DFT results

Within HSE06 on r2SCAN geometries, a Zn atom (bonded to 4 O at 1.98 to 2.01 Å) in amorphous-phase InGaZnO$_4$ (non-defective cell, melt-quench realization 2) (remark: such values missed their lab check; a learned potential made the glass) is found to have a nuclear quadrupole coupling constant C_Q of ⁶⁷Zn of 16.7 MHz.